Computed values

Crystal	Case	Method	Remark	Shortest bond from adsorbate Al to surface Ir [Å]	Longest Al-C bond length within the adsorbate [Å]	C-H bond length within the adsorbate [Å]
Al(CH3)2 adsorbed on Al/Ir-terminated IrAl(110) precovered with 7.8 CH3 per nm²	1.02 nm² cell	rev-vdW-DF2	an adsorbed state may be short-lived	2.48	2.00	1.10